DFT results

Within r2SCAN meta-GGA, Lu4Zr3O12 (space group P-1) is found to have a highest principal lattice thermal conductivity (LTC) at 300 K from an r2SCAN phonon BTE calculation of 5.61 W/m-K.
Within r2SCAN meta-GGA, an ordered PbZr0.75Ti0.25O3(120) slab (space group P2_1, monoclinic) is found to have a γ_surf of 0.9 J m-2.